First-principles data

We ran LAK ΔSCF on r2SCAN geometries on a W atom (bonded to 1 H at 1.79 Å, 1 O at 2.27 Å and 7 W at 2.64 to 3.28 Å; bonded to the added H; in the electrode's outer plane that the polarization points towards) at interstitial H (1.4 Å outside the electrode's outer plane that the polarization points towards) in a stack of orthorhombic Hf0.5Zr0.5O2 between W(001) electrodes (remark: atoms' shifts narrowly missed their lab check; one small model of the interface) and found that its defect-induced shift in the W 4f binding energy of the same atom is 0.14 eV.